DFT results

Task: estimate the r2SCAN meta-GGA result for TlCu₂TaS₄ [Ama2].
Answer: net magnetic moment 0.00 μB/atom

Q: What does GGA-PBEsol give for Sc₇Ru₂Te₂ [Imm2]?
A: The net magnetic moment is 0.00 μB/atom.

Q: What does r2SCAN meta-GGA give for Ti6ON5 [C2/m]?
A: The net magnetic moment is 0.00 μB/atom.

Q: What does r2SCAN meta-GGA give for CaInO(BO3) [Pnma]?
A: The net magnetic moment is 0.00 μB/atom.

Q: What does r2SCAN meta-GGA give for MgGa5O8 [F-43m]?
A: The net magnetic moment is 0.00 μB/atom.

Q: What does r2SCAN+rVV10 give for Hg₅Te₄Se [I4̄]?
A: The net magnetic moment is 0.00 μB/atom.

Task: estimate the r2SCAN+U result for trirutile Ta₂VO₆.
Answer: net magnetic moment 0.00 μB/atom

Task: estimate the r2SCAN+rVV10 result for K₂CuTaSe₄ [Fddd].
Answer: net magnetic moment 0.00 μB/atom